Computed values

[r2SCAN] PtGe3O8 (C2/m): magnetic moment = 0.00 μB/atom
[r2SCAN] Lu2CdS4 thiospinel: formation energy = -1.92 eV/atom
[HSE06] K3Sc3PoSe5 (P21/m): calculated band gap = 1.15 eV
[r2SCAN] PaPtSn (F-43m): shear modulus = 46 GPa, Young's modulus = 121 GPa